Y at an Hf site in a-Hf41Si11N48, site-averaged
functional: DFT (r2SCAN)
remark: not checked against measurements; a learned potential made the glass
substitutional formation energy referenced to bulk Y and bulk Hf: -0.19 eV

gallium nitride, substitutional gold on the gallium site (AuGa), charge +1, spin 3/2, about C3v symmetry, nucleus: Ga with 4 N at 1.94 to 1.96 Å, 3.23 Å from the atom with the most spin, mean of 3 alike
functional: DD-PBE0 on HSE06 geometries
remark: the isotropic part lacks core polarization
gallium-69 contact hyperfine constant: -15.8 MHz
⁶⁹Ga anisotropic hyperfine parameter b (A∥ = a + 2b): 0.94 MHz

gaseous AlHMeCl, name: chlorohydrido(methyl)aluminium
functional: binary-encounter-Bethe (BEB) theory on Hartree-Fock orbitals with an ωB97M-V threshold
remark: this method missed its lab check
σ_max (total electron-impact ionization): 9.44 Å²

gas-phase proton-transfer reaction SiH2IOH + H2O → SiH2(OH)2 + HI
functional: ωB97M-V//ωB97X-D3(BJ)
Eckart tunneling correction factor for the highest transition state at 100 °C: 1
Eckart tunneling correction factor for the highest transition state at 200 °C: 1
Eckart tunneling correction factor for the highest transition state at 300 °C: 1
Eckart tunneling correction factor for the highest transition state at 400 °C: 1

initially bare Au(100), after adsorbing 8.9 S per nm², 1.34 nm² cell
functional: r2SCAN+rVV10
remark: a rebuilt layer, which a real surface needn't reach; from a provisional projection
avg. ICOHP (Au–Au back bonds, intact), before modification, surface Au binding 1 added S: -0.67 eV
avg. ICOHP (Au–Au back bonds, intact), after modification, surface Au bound to 1 added S: -0.63 eV

F occupying the oxygen site in amorphous 2:1:2 In-Ga-Zn oxide, O site, originally CN = 4 with r(O–Zn) = 2.00, 2.10 Å and r(O–In) = 2.15, 2.18 Å, EC − EF = 0, w.r.t. ½F2 and ½O2
functional: HISS
remark: a learned potential made the glass; not checked against measurements; one site in one model; includes a lasting rearrangement of the glass
E_f (q = -1): 1.46 eV

clean (111)A surface of InP with 2×2 reconstruction, reaction Zn(CH3)2(g) → ZnCH3* + CH3* (dissociative adsorption; ZnCH3 goes to the P atom and CH3 to the In atom) at two bonded surface atoms (bare In and bare P), in-plane supercell area 1.80 nm²
functional: HSE06-D3(BJ)//r2SCAN+rVV10
remark: r2SCAN+rVV10 missed its lab check on barriers
activation energy from the adsorbed state: 0.06 eV
transition-state energy relative to the separated reactants: -0.59 eV
reverse reaction barrier: 1.44 eV
max(Ej − Ei) over all states i and later states j of the reaction path: 0.06 eV

clean W(110), ordered monolayer of the carboxylic acid C7H5F9O2 (R-COOH → RCOO* + ½ H2, R = 1H,1H,2H,2H-perfluorohexyl), molecules packed at 2.83 per nm², 1 to a cell
functional: rev-vdW-DF2
remark: not checked against measurements
substrate workfunction (WF) before SAM deposition: 5.11 eV

Sb_6 on unpassivated Ge(100) p(2×2) (buckled-dimer reconstruction), most stable configuration found, no reaction with the surface
functional: rev-vdW-DF2
remark: the same calculation in r2SCAN+rVV10 missed its lab check
Eb/n relative to isolated gas-phase atoms (positive = bound): 3.23 eV
dissociation energy into adsorbed 4-atom and 2-atom clusters: 0.17 eV
dissociation energy into adsorbed 3-atom and 3-atom clusters: 1.20 eV

scission of the germanium–oxygen bond in Ge(OH)3-OSiH3 (a molecular model for the oxide of SiGe) by HF in water, associative pathway, 6 additional explicit waters, etchant concentration 1 mol/L
functional: LC-ωPBE-D3(BJ)/SMD//B3LYP-D4
remark: this method missed its lab check
Gibbs free energy of association of the separated reactants into the reactant complex at 25 °C: 23.6 kJ mol⁻¹
free energy of the Ge–F bond-forming transition state TS1 relative to the isolated reactants at 25 °C: 41.4 kJ mol⁻¹
Gibbs free energy at 25 °C of adduct intermediate Int1 referenced to the infinitely separated reactants: 21.6 kJ mol⁻¹
free energy at 25 °C of the second activated complex (2 hydrogen transfers) relative to the sum of the individual reactant free energies: 33.7 kJ mol⁻¹
free energy of intermediate 2 (an adduct) with respect to the isolated reactants at 25 °C: 28.4 kJ mol⁻¹
ΔG‡ for Ge-O bond cleavage via TS3 measured from the separated reactants at 25 °C: 40.9 kJ mol⁻¹

short-circuited TiC(111)/ZnO(0001)/TiC(111) capacitor with a wurtzite film and Ti-terminated electrodes, 8 cation planes thick, rock-salt TiC strained to fit the film, single domain, planes counted from the interface that the polarization points away from
functional: r2SCAN+rVV10
remark: not checked against measurements; the electrode is strained by up to 5.7%; an interface reacted
PDOS of cation plane 1 at the Fermi level: 0.011 per eV per cation
PDOS of cation plane 2 at the Fermi level: 0.0077 per eV per cation
PDOS of cation plane 3 at the Fermi level: 0.0034 per eV per cation
PDOS of cation plane 4 at the Fermi level: 0.0013 per eV per cation
PDOS of cation plane 5 at the Fermi level: 0.00057 per eV per cation
PDOS of cation plane 6 at the Fermi level: 0.0027 per eV per cation

N substituting for O, with H added, near the a-Al2O3/a-InGaZn4O7 interface, distance from interface 1 into the amorphous InGaZn4O7: 2.2 Å
functional: HISS
remark: one site in one model; a metastable level in HSE06; the passivant doesn't stay bonded at the defect; includes a wider rearrangement of the stack; an unsure charge correction; its depth differs with its charge; the same calculation in HSE06 missed its lab check
trap energy ET − EV for the +5/+4 transition, with respect to the a-InGaZn4O7 valence band: 2.40 eV

niobium cluster containing 4 atoms, supported on silver(111), energetically best mounded or standing shape
functional: r2SCAN+rVV10
r_min(Nb-Nb) within the cluster: 2.52 angstrom
shortest distance to a surface Ag atom: 2.81 angstrom
total Bader charge of the cluster: 1.13 e
sum of the Hirshfeld spin moments of the cluster atoms: 0.0 Bohr magnetons
cluster adhesion energy referenced to the unrelaxed gas-phase cluster in its supported shape (positive means bound): 5.81 eV

rupture of the Si-N bond of Si(OH)3-NHSi(OH)3 (cluster model of silicon nitride) in aqueous solution by the anion HO2⁻ with its O-O bond kept, associative pathway, 3 additional explicit waters, etchant concentration 1 mol/L
functional: ωB97M-V/SMD//B3LYP-D4
remark: this method missed its lab check
ΔG of the product complex vs. separated reactants (25 °C): -43.1 kJ mol⁻¹

magnesium oxide, substitutional boron on the magnesium site paired with a magnesium monovacancy (BMg–VMg), q = -1, point group Cs
functional: DFT (r2SCAN)
mean separation of the defect's boron atom from 2 neighbouring oxygen atoms: 1.387 angstrom
total spin moment m_spin: 0 Bohr magnetons

Cl at the coincidence interface of Cu(111) with two sheets of 2H-MoS2, 1 solute per 1.04 nm², 19:12 surface unit cell match, twist angle 6.6°, MoS2 strain -0.2% and -0.2%
functional: rev-vdW-DF2
remark: the same calculation in r2SCAN missed its lab check; an idealized interface, with no sites tried inside the MoS2
Rice-Wang strengthening energy per solute atom (positive = strengthening, negative = embrittling), solute remaining on the Cu surface: -2.03 eV